Computed values

crystal & symmetry & system & functional & remark & result \\
\hline
Si(111) with a full monolayer of H in on-top sites & - & band of the Si-H stretch of SiH bonded to three Si (3 modes per cell) at the reacting site after the step Si-H* + MoO2Cl2 → Si-MoO2Cl* + HCl, A$_{cell}$ = 1.2 nm² & rev-vdW-DF2 & the product may have lower forms & harmonic wavenumber (intensity-weighted mean) 2095 cm-1 \\
β-Si$_3$N$_4$(0001) with 6.0 NH$_2$/nm² and 6.0 NH/nm² & - & band of the symmetric C-H stretch of CH2 bonded to two C (mixed with the symmetric C-H stretch of CH3 bonded to C; one mode per cell) at the reacting site after the step N-H* + Si(nPr)Cl3 → N-Si(nPr)Cl2* + HCl, A$_{cell}$ = 1.5 nm² & rev-vdW-DF2 & such values missed their lab check in r2SCAN+rVV10; the product may have lower forms & harmonic wavenumber 2925 cm-1 \\
hydroxylated ($\bar{1}$11) surface of monoclinic HfO$_2$ with 2.3 terminal OH/nm² and 2.3 bridging OH/nm² & - & band of the umbrella of CH3 bonded to Si (2 modes per cell) at the reacting site after the step O-H* + SiMe2(NMe2)2 → O-SiMe2(NMe2)* + HNMe2, A$_{cell}$ = 1.3 nm² & r²SCAN+rVV10 & such values missed their lab check in r2SCAN+rVV10; the product may have lower forms & harmonic wavenumber (intensity-weighted mean) 1260 cm-1; harmonic wavenumber with D in place of H 1003 cm-1 \\
monoclinic ZrO2 & P21/c & Hf on Zr's site next to interstitial H, charge +1, C1 symmetry, local vibrational mode: the 2nd highest of 2, a bend or wag of H across its bond to O & r2SCAN meta-GGA & - & harmonic wavenumber 937 cm-1; harmonic wavenumber (¹⁸O in place of ¹⁶O at an O 0.98 Å from the defect's H) 934 cm-1 \\
c-In$_2$O$_3$ & - & oxygen-site nitrogen (NO), charge +2, C1 symmetry, local vibrational mode: the only one, mainly a stretch of O-N & HSE06 at r²SCAN's lattice & its lab check passed, but had no case like this & harmonic wavenumber 1063 cm-1 \\
α-quartz SiO$_2$ & - & silicon-site boron neighboring oxygen-site carbon (BSi–CO), charge 0, C1 symmetry, local vibrational mode: the 2nd highest of 3, shared by the defect's C and B & HSE06 at r²SCAN's lattice & its lab check passed, but had no case like this & harmonic wavenumber 1375 cm-1 \\
4H-SiC & P6$_3$mc, #186 & silicon-site phosphorus neighboring the nitrogen interstitial (P$_\text{Si}$–N$_\text{i}$), 4H polytype, charge 0, Cs symmetry, local vibrational mode: the 2nd highest of 3 & r2SCAN meta-GGA & may lie within the host's longitudinal optical band & harmonic wavenumber 1002 cm-1; harmonic wavenumber (¹⁵N in place of ¹⁴N at the defect's N) 993 cm-1; harmonic wavenumber (¹³C in place of ¹²C at a C 1.42 Å from the defect's N) 987 cm-1 \\
clean AlN(10-10) & - & band of the scissor of NH2 bonded to Al and N (one mode per cell) at the reacting site after the step N2H4(g) → N2H3* + H* (at two bonded surface atoms (bare Al and bare N)), A$_{cell}$ = 1.2 nm² & rev-vdW-DF2 & the product may have lower forms & harmonic wavenumber 1581 cm-1 \\
alpha-Al2O3 & R-3c & C on Al's site next to Hf on Al's site, charge +2, C3 symmetry, local vibrational mode: the 2nd highest of 2, mostly of atoms other than the defect's C & RPBE at r²SCAN's lattice & its lab check passed, but had no case like this & harmonic wavenumber 1028 cm-1 \\
gaseous CrO(OH)⁻ & - & quintet, anion of: hydroxooxochromium & ωB97X-D3(BJ) & - & harmonic wavenumber (mode 1 of 6 in ascending order) 153 cm-1; harmonic wavenumber (mode 2 of 6 in ascending order) 292 cm-1; harmonic wavenumber (mode 3 of 6 in ascending order) 559 cm-1; harmonic wavenumber (mode 4 of 6 in ascending order) 580 cm-1; harmonic wavenumber (mode 5 of 6 in ascending order) 875 cm-1; harmonic wavenumber (mode 6 of 6 in ascending order) 3888 cm-1 \\